Calculated properties

r2SCAN gives an extra H atom in amorphous Ta50Si20N30 (in one cell, at the most stable site, with nearby atoms Ta 1.85, Ta 1.85, N 2.41 Å away) (remark: a learned potential made the glass) a QTAIM charge on H of -0.48 e, an approximate partial volume of H of 2.5 Å3 and a largest displacement of any host atom (here Si) of 0.16 Å.